B2 RhY [Pm-3m, no. 221], at 8 GPa | r2SCAN (remark: without LO-TO splitting) | maximum zone-center phonon frequency (no LO-TO splitting) 165 1/cm
ZnSO4 [F-43m], at 1.5 GPa | PBEsol (remark: without LO-TO splitting) | maximum zone-center phonon frequency (no LO-TO splitting) 1155 1/cm